Calculated properties

At the transition-state theory on rev-vdW-DF2//r²SCAN+rVV10 level, (1-ethyl-1,4-cyclohexadiene)(ethylbenzene)ruthenium adsorbed on a full inhibitor layer of bis(dimethylamino)dimethylsilane (bound by SiMe2(NMe2)2 → SiC6H17N2* + ½ H2; 1.9 per nm²), less one molecule per cell, on bare Ru(0001) surface (1.57 nm² surface unit cell) (remark: not checked against measurements; with estimated vibrations) shows a molecular desorption activation energy from the local Arrhenius slope at 250 °C of 1.27 eV, a decadic logarithm of the molecular desorption rate constant in s⁻¹ at 150 °C of 2.0, a decadic logarithm of the molecular desorption rate constant in s⁻¹ at 250 °C of 4.9 and a decadic logarithm of the molecular desorption rate constant in s⁻¹ at 350 °C of 6.9.
At the transition-state theory on r²SCAN+rVV10 level, tricarbonyl(trimethylenemethane)ruthenium adsorbed on a-SiO2 surface terminated by 4.1 Si-CH3 nm⁻² (1.45 nm² surface unit cell) (remark: not checked against measurements; one patch of a glass that a learned potential made; the slab may have a lower form) shows a molecular desorption activation energy from the local Arrhenius slope at 250 °C of 0.43 eV, a log10 of the desorption prefactor of the molecularly adsorbed species in s⁻¹ at 250 °C of 16.8, a decadic logarithm of the molecular desorption rate constant in s⁻¹ at 150 °C of 11.7 and a decadic logarithm of the molecular desorption rate constant in s⁻¹ at 250 °C of 12.7.
According to transition-state theory on ωB97M-V//r²SCAN+rVV10, tricarbonyl(cycloheptatriene)molybdenum adsorbed on a full inhibitor layer of aniline (bound by aniline + OH* → C6H6N* + H2O; 4.5 per nm²), less one molecule per cell, on a-Al2O3 slab with 7.2 surface OH per nm² (1.11 nm² surface unit cell) (remark: not checked against measurements; one patch of a glass that a learned potential made; the slab has a lower form; with estimated vibrations) has a molecular desorption activation energy from the local Arrhenius slope at 250 °C of 0.68 eV, a decadic logarithm of the molecular desorption rate constant in s⁻¹ at 150 °C of 9.9, a decadic logarithm of the molecular desorption rate constant in s⁻¹ at 250 °C of 11.4 and a decadic logarithm of the molecular desorption rate constant in s⁻¹ at 350 °C of 12.5.
According to transition-state theory on optB88-vdW//r²SCAN+rVV10, MoO2Cl2 adsorbed on a full inhibitor layer of phenol (bound by phenol → C6H5O* + H*; 1.7 per nm²) on a-Si3N4 with 4.3 NH2/nm² and 4.3 NH/nm² (1.16 nm² surface unit cell) (remark: not checked against measurements; one patch of a glass that a learned potential made; the slab has a lower form; with estimated vibrations) has a molecular desorption activation energy from the local Arrhenius slope at 400 °C of 1.41 eV, a decadic logarithm of the molecular desorption rate constant in s⁻¹ at 250 °C of 3.9, a decadic logarithm of the molecular desorption rate constant in s⁻¹ at 400 °C of 6.9 and a decadic logarithm of the molecular desorption rate constant in s⁻¹ at 550 °C of 8.8.
According to transition-state theory on optB88-vdW//r²SCAN+rVV10, Mo(CO)6 adsorbed on a full inhibitor layer of trimethoxy(propyl)silane (bound by Si(nPr)(OMe)3 → SiC5H13O2* + CH2O* + ½ H2; 2.0 per nm²) on bare W(110) (1.48 nm² cell) (remark: not checked against measurements; with estimated vibrations) has a molecular desorption activation energy from the local Arrhenius slope at 250 °C of 0.69 eV, a decadic logarithm of the molecular desorption rate constant in s⁻¹ at 150 °C of 8.2, a decadic logarithm of the molecular desorption rate constant in s⁻¹ at 250 °C of 9.8 and a decadic logarithm of the molecular desorption rate constant in s⁻¹ at 350 °C of 10.8.
According to transition-state theory on rev-vdW-DF2//r²SCAN+rVV10, TaCl5 adsorbed on a full inhibitor layer of (dimethylamino)trimethylsilane (bound by SiMe3(NMe2) → SiC5H14N* + ½ H2; 2.0 per nm²), less one molecule per cell, on bare Mo(110) surface (1.54 nm² surface unit cell) (remark: not checked against measurements; with estimated vibrations) has a molecular desorption activation energy from the local Arrhenius slope at 400 °C of 4.34 eV, a decadic logarithm of the molecular desorption rate constant in s⁻¹ at 250 °C of -24.2, a decadic logarithm of the molecular desorption rate constant in s⁻¹ at 400 °C of -14.9 and a decadic logarithm of the molecular desorption rate constant in s⁻¹ at 550 °C of -9.0.